Ge at the (11-24)[1-100] symmetric tilt grain boundary in hcp Ru, substituting for Ru 1.8 Å from the boundary plane, one solute atom per 0.65 nm² by r2SCAN (remark: this method missed its lab check) -> segregation energy ΔE_seg from a bulk Ru substitutional site (negative if bound) -0.26 eV